Calculated properties

With DFT (r2SCAN), we obtain for Gd_Zr in polar orthorhombic ZrO2 a r_min(Gd–O), charge state q = 0 of 2.17 angstrom and a Gd dopant offset from the lattice site at q = 0 of 0.05 angstrom.

Calculations on Gd_Zr in zircon (ZrSiO4) with DFT (r2SCAN) yield a r_min(Gd–O), charge state q = 0 of 2.18 angstrom and a Gd dopant offset from the lattice site at q = 0 of 0.09 angstrom.

Calculations on Gd_La in A-type La2O3 with DD-RSH-CAM yield a r_min(Gd–O), charge state q = +2 of 2.23 angstrom, a Gd dopant offset from the lattice site at q = +2 of 0.31 angstrom, a r_min(Gd–O), charge state q = 0 of 2.29 angstrom, a Gd dopant offset from the lattice site at q = 0 of 0.06 angstrom, a r_min(Gd–O), charge state q = -1 of 2.26 angstrom and a Gd dopant offset from the lattice site at q = -1 of 0.07 angstrom.

Calculations on Gd_Zn in ZnInGaO4 (space group R3m, rhombohedral) with hybrid DFT (HSE06) yield a r_min(Gd–O), charge state q = +1 of 2.15 angstrom and a Gd dopant offset from the lattice site at q = +1 of 0.02 angstrom.

With DFT (r2SCAN), we obtain for Gd_Al in α-Al2O3 (space group R-3c, rhombohedral) a r_min(Gd–O), charge state q = +1 of 2.08 angstrom, a Gd dopant offset from the lattice site at q = +1 of 0.43 angstrom, a r_min(Gd–O), charge state q = 0 of 2.08 angstrom and a Gd dopant offset from the lattice site at q = 0 of 0.41 angstrom.

With DD-RSH-CAM, we obtain for Gd on Hf's site in HfZrO4 (space group Cmmm) a r_min(Gd–O), charge state q = +1 of 2.14 angstrom, a Gd dopant offset from the lattice site at q = +1 of 0.47 angstrom, a r_min(Gd–O), charge state q = 0 of 2.19 angstrom, a Gd dopant offset from the lattice site at q = 0 of 0.19 angstrom, a r_min(Gd–O), charge state q = -1 of 2.24 angstrom and a Gd dopant offset from the lattice site at q = -1 of 0.01 angstrom.

With hybrid DFT (HSE06), we obtain for Gd_Mg in periclase (MgO) a r_min(Gd–O), charge state q = +1 of 2.22 angstrom and a Gd dopant offset from the lattice site at q = +1 of 0.00 angstrom.

With DFT (r2SCAN), we obtain for Gd_In in bixbyite In2O3 (space group Ia-3, cubic) (substitutional on Wyckoff letter d (multiplicity 24), surrounded by 6 oxygen atoms averaging 2.19 Å away) (remark: this charge state isn't settled) a r_min(Gd–O), charge state q = +2 of 2.23 angstrom, a Gd dopant offset from the lattice site at q = +2 of 0.20 angstrom, a r_min(Gd–O), charge state q = +1 of 2.17 angstrom and a Gd dopant offset from the lattice site at q = +1 of 0.03 angstrom.